r2SCAN+rVV10 predicts that Rb2MgSnTe4 (space group I-42m) has an avg. Bader charge (Rb) of 0.78 e, an avg. Bader charge (Mg) of 1.60 e, an avg. Bader charge (Sn) of 0.80 e and an avg. Bader charge (Te) of -0.99 e.

r²SCAN predicts that Ni7Ge4 (space group P-6m2) has an avg. Bader charge (Ni) of -0.10 e and an avg. Bader charge (Ge) of 0.18 e.

r2SCAN+rVV10 gives Sr3LaSb3 (space group Cc) an avg. Bader charge (Sr) of 1.37 e, an avg. Bader charge (La) of 1.55 e and an avg. Bader charge (Sb) of -1.89 e.

r²SCAN gives Na3Sc2SbS6 (space group C2/m) an avg. Bader charge (Na) of 0.86 e, an avg. Bader charge (Sc) of 1.88 e, an avg. Bader charge (Sb) of 1.35 e and an avg. Bader charge (S) of -1.28 e.

r2SCAN+rVV10 predicts that C12H12N2O8S (space group P-1) has an avg. Bader charge (C) of 0.47 e, an avg. Bader charge (H) of 0.31 e, an avg. Bader charge (O) of -1.33 e, an avg. Bader charge (N) of -1.38 e and an avg. Bader charge (S) of 4.05 e.

r2SCAN+rVV10 gives GeS (space group Amm2) an avg. Bader charge (Ge) of 0.83 e and an avg. Bader charge (S) of -0.83 e.

r²SCAN gives La2Rh5Cu2In (space group P4/mbm) an avg. Bader charge (La) of 1.47 e, an avg. Bader charge (Rh) of -0.64 e, an avg. Bader charge (Cu) of -0.09 e and an avg. Bader charge (In) of 0.43 e.

r²SCAN predicts that V3Co4Ga (space group P4/mmm) has an avg. Bader charge (V) of 0.97 e, an avg. Bader charge (Co) of -0.74 e and an avg. Bader charge (Ga) of 0.03 e.

r²SCAN gives BiCu3Se4 (space group Pmn2_1) an avg. Bader charge (Bi) of 1.03 e, an avg. Bader charge (Cu) of 0.46 e and an avg. Bader charge (Se) of -0.60 e.

r²SCAN predicts that Hf2FeRu (space group P4/mmm) has an avg. Bader charge (Hf) of 1.42 e, an avg. Bader charge (Fe) of -1.06 e and an avg. Bader charge (Ru) of -1.78 e.

r²SCAN gives costibite (CoSbS) an avg. Bader charge (Co) of 0.22 e, an avg. Bader charge (Sb) of 0.55 e and an avg. Bader charge (S) of -0.76 e.

r2SCAN+rVV10 gives Rb5AuO2 (space group Cmcm) an avg. Bader charge (Rb) of 0.75 e, an avg. Bader charge (Au) of -0.84 e and an avg. Bader charge (O) of -1.46 e.

r2SCAN+rVV10 predicts that BaAg2ZrS4 (space group I222) has an avg. Bader charge (Ag) of 0.36 e, an avg. Bader charge (Ba) of 1.53 e, an avg. Bader charge (Zr) of 2.09 e and an avg. Bader charge (S) of -1.08 e.

r2SCAN+rVV10 predicts that C16H10BrNO3 (space group P-1) has an avg. Bader charge (C) of 0.24 e, an avg. Bader charge (H) of 0.13 e, an avg. Bader charge (O) of -1.21 e, an avg. Bader charge (N) of -1.33 e and an avg. Bader charge (Br) of -0.12 e.

r²SCAN gives CaAg3 (space group Pmmn) an avg. Bader charge (Ca) of 1.39 e and an avg. Bader charge (Ag) of -0.46 e.

r²SCAN predicts that CeIrPtSi2 (space group P4/nmm) has an avg. Bader charge (Ce) of 1.63 e, an avg. Bader charge (Ir) of -1.40 e, an avg. Bader charge (Pt) of -2.07 e and an avg. Bader charge (Si) of 0.92 e.